Calculated properties

Task: estimate the r²SCAN result for P substituting for Cu at the metastable form of the coincidence interface of Al-terminated θ-CuAl2(001) with N-terminated WC-type TaN(0001) (optimal segregation site, A = 1.08 nm² per solute, coincidence lattice of 3:15 surface meshes, azimuthal rotation 15°, TaN strained by 0.1% and -3.7%) (remark: an idealized interface, with no sites tried inside the TaN; the clean interface may be only metastable; a lower structure may exist).
Answer: nearest Cu neighbour distance from the P solute 2.30 Å, nearest Al neighbour distance from the P solute 2.49 Å and Voronoi volume of the P solute 15.3 Å3